Computed values

We ran DFT-PBEsol on CdMnTe2 [P-3m1] and found that its cell volume per atom is 25 A^3/atom. When cubic Ca2OsGaO6 [Fm-3m] is calculated with DFT-PBEsol (remark: not the ground state), the lowest Γ-point phonon frequency excluding acoustic modes (imaginary reported as negative) is -225.4 cm⁻¹. When Ag [Fm-3m] is calculated with DFT-PBE, the elastic tensor component C44 is 41.18 GPa. Experiment gives it a C44 of 46.1 GPa (fcc, 298 K). We ran PET-OMAD-S (machine-learned potential) on rhombohedral Zr5C2N3 [R-3m] (remark: without LO-TO splitting) and found that its highest optical phonon frequency at Γ is 603 cm⁻¹. We ran DFT-PBE on orthorhombic ordered W0.5Mo0.5N [Pmm2] (-1% biaxial strain in the (100) plane) and found that its cell volume per atom is 10 A^3/atom. We ran DFT (LDA) on Ge7C [R3] and found that its cell volume per atom is 18 A^3/atom. We ran PET-OMAD-S (machine-learned potential) on NaPt4Sb2 [R-3m] and found that its cell volume per atom is 19 A^3/atom. We ran DFT-PBEsol on W2C [Pbcn] and found that its enthalpy of formation is -0.1 eV per atom. Experiment gives W2C (hexagonal) a formation enthalpy of -26.4 kJ/mol (298 K). We ran PET-OMat-S (machine-learned potential) on orthorhombic ordered GaAs0.75Sb0.25 [Pmm2] and found that its enthalpy of formation is -0.3 eV per atom. We ran DFT (LDA) on Mg3Zn2Cd3Se8 [Pm] and found that its m_e* is 0.11 m_0. We ran DFT (LDA) on hexagonal ZrReS4 [P-6m2] and found that its density of states within about 0.2 eV of the Fermi energy is 0.601 states/eV per atom and its largest atomic spin magnetic moment is 0.000 μ_B. We ran r2SCAN+D3(BJ) on trigonal PbGeP2 [P3m1] (-1.2% biaxial strain in the (0001) plane) and found that its strain energy E_s is 3.433 meV per atom and its mean in-plane stress (negative in compression) is -1.608 GPa. We ran PBEsol+U on orthorhombic Hf2ZrSnO8 [Pmm2] and found that its m_e* is 0.43 m_0. We ran DFT-r2SCAN on Pb3ZrSn2O9 [Pmm2] (+1% biaxial strain in the (001) plane) (remark: doubtful) and found that its hole conductivity effective mass (directional harmonic mean) is 1.714 m_0. When monoclinic K2Mn2O3 [P21/c] (-0.75% biaxial strain in the (100) plane) is calculated with PET-OMat-S (machine-learned potential), the strain energy E_s is 0.539 meV per atom and the mean in-plane stress (negative in compression) is -0.698 GPa. We ran AM05 on orthorhombic InVO2S2 [Cmmm] and found that its density of states within about 0.2 eV of the Fermi energy is 0.316 states/eV per atom. When rhombohedral ordered InP0.5Sb0.5 [R-3m] is calculated with PET-OMat-S (machine-learned potential), the lowest Γ-point phonon frequency excluding acoustic modes (imaginary reported as negative) is 60.29 cm⁻¹. When In4PAs3 [I-42m] is calculated with MACE-MPA-0 (machine-learned potential), the cell volume per atom is 29 A^3/atom. We ran SCAN on tetragonal NaSb [P4/mmm] and found that its computed energy band gap is 0.0 eV. Experimentally, NaSb (monoclinic, P21/c) has a band gap of 0.8 eV (approximate). When 3C-SiC [F-43m] (+1% biaxial strain in the (001) plane) is calculated with EDIP (force field), the strain energy E_s is 2.758 meV per atom and the mean in-plane stress (negative in compression) is 4.184 GPa. We ran DFT (LDA) on tetragonal ordered NaAgSe0.5Te0.25S0.25 [I4mm] (+0.8% uniaxial strain along [100]) and found that its c-axis lattice parameter is 14.16 Å, its mass per unit volume is 5.644 g/cm^3, its mean nearest-neighbor separation is 2.767 Å, its shortest Ag nearest-neighbour distance is 2.647 Å, its longest Ag bond length in the first coordination shell is 3.272 Å and its mean transverse normal strain is -0.257 %. When trigonal PbSi7C8 [P3m1] is calculated with PET-OMat-S (machine-learned potential), the lowest Γ-point phonon frequency excluding acoustic modes (imaginary reported as negative) is 56.84 cm⁻¹. We ran DFT-PBE on trigonal VNBr [P-3m1] (on the lattice of TaNBr) and found that its density of states within about 0.4 eV of the Fermi energy is 0.687 states/eV per atom, its DOS spin polarization near E_F is 58.61 % and its largest atomic spin magnetic moment is 1.152 μ_B. When orthorhombic ordered In0.75Ga0.25As [Amm2] (at 8 GPa) is calculated with MACE-MPA-0 (machine-learned potential), the cell volume per atom is 25 A^3/atom.